First-principles data

Br6ClHf2 (No. 12) | HSE06 | calculated bandgap 1.27 eV
sodium diselenide (No. 194) | r²SCAN | calculated bandgap 0.85 eV